Computed values

Calculations on CaMnCuC in P4/nmm, tetragonal with r²SCAN yield a magnetisation of 0.40 T and a spin polarisation at Fermi level of -6 %. With r2SCAN+U, we obtain for Lu2CuB4O10 in P21/c, monoclinic a magnetisation of 0.078 T.